## CaCu(AsO4)(OH) in P212121, at 600 K
r2SCAN results
lattice thermal conductivity within one 100 nm grain (a): 1.9 W/(m K)
lattice thermal conductivity within one 100 nm grain (b): 1.7 W/(m K)
lattice thermal conductivity within one 100 nm grain (c): 1.2 W/(m K)

## NaBa3TaS6 in R-3c, 300 K
r2SCAN+rVV10 results
cubic forces at classical thermal displacements percent of harmonic: 19
four phonon percent of heat carrying phonons scattering: 5
tunnelling percent of conductivity: 12

## Zn2As2O7 in C2/c
r2SCAN results
rms displacement along one axis at 0 K (Zn): 0.044 Å
rms displacement along one axis at 0 K (As): 0.036 Å
rms displacement along one axis at 0 K (O): 0.062 Å

## AgCd2GaO4 in I-42m, holes
HSE06+SOC results
Seebeck coefficient at 900 K (doping 1e+18 per cm³): 256 μV/K
Seebeck coefficient at 900 K (doping 1e+19 per cm³): 632 μV/K
Seebeck coefficient at 900 K (doping 1e+20 per cm³): 443 μV/K
Seebeck coefficient at 900 K (doping 1e+21 per cm³): 243 μV/K

## CaGa2O4 in Pna21
r2SCAN results
mean phonon frequency (Ca): 206 cm-1
mean phonon frequency (Ga): 251 cm-1
mean phonon frequency (O): 453 cm-1

## LiBeSb in P6_3mc
r2SCAN results
rms displacement along one axis at 298 K (Li): 0.143 Å
rms displacement along one axis at 298 K (Be): 0.097 Å
rms displacement along one axis at 298 K (Sb): 0.078 Å

## Ag3AsO4 in R3c
r2SCAN results
remark: without LO-TO splitting
highest zone-center phonon frequency: 799 cm-1

## InBr2 in Pnna
r2SCAN+rVV10 results
remark: without LO-TO splitting
highest zone-center phonon frequency: 239 cm-1